Calculated properties

crystal & space group & case & theory & remark & length of the most stretched V–N bond at 0% tensile strain [Å] & length of the most stretched V–N bond at 1% tensile strain [Å] & length of the most stretched V–N bond at 2.5% tensile strain [Å] & length of the most stretched V–N bond at 5% tensile strain [Å] & length of the most stretched V–N bond at 7.5% tensile strain [Å] & length of the most stretched V–N bond at 10% tensile strain [Å] \\
\hline
VN (vanadium mononitride) & No. 225 & tensile loading in the [110] direction, uniaxial stress state & r²SCAN & in r2SCAN the structure is unstable, or nearly so, even before it's strained & 2.050 & 2.056 & 2.065 & 2.080 & 2.094 & 2.109 \\